Q: What does r²SCAN give for B6TeO12 (R-3) (remark: with a line 77% as strong at 267 cm⁻¹)?
A: The position of the strongest Raman peak above 50 cm⁻¹ is 304 cm⁻¹.

Task: estimate the r²SCAN result for Ba₂La₂Nd₂Mg₃HfTa₂O₁₈ (P2₁/c).
Answer: position of the strongest Raman peak above 50 cm⁻¹ 779 cm⁻¹, dS/dΩ of the strongest Raman line with ω > 50 cm⁻¹ 78.1 10⁻⁹ per cm and steradian, total Raman scattering efficiency above 50 cm⁻¹ (excluding LO modes) 556.5 10⁻⁹ per cm and steradian, fraction of the total integrated Raman intensity in the strongest peak 14 % and frequency of the highest optical mode at q = 0 neglecting LO–TO splitting 779 cm⁻¹

Task: estimate the r2SCAN+rVV10 result for InSbSeS₂ (R-3m) (remark: with a line 90% as strong at 280 cm⁻¹).
Answer: position of the strongest Raman peak above 50 cm⁻¹ 179 cm⁻¹

Q: What does r²SCAN give for Mg₂Ti₂KrF₁₄ (P-1)?
A: The position of the strongest Raman peak above 50 cm⁻¹ is 472 cm⁻¹, the dS/dΩ of the strongest Raman line with ω > 50 cm⁻¹ is 213.3 10⁻⁹ per cm and steradian, the total Raman scattering efficiency above 50 cm⁻¹ (excluding LO modes) is 449.1 10⁻⁹ per cm and steradian, the fraction of the total integrated Raman intensity in the strongest peak is 47 % and the frequency of the highest optical mode at q = 0 neglecting LO–TO splitting is 719 cm⁻¹.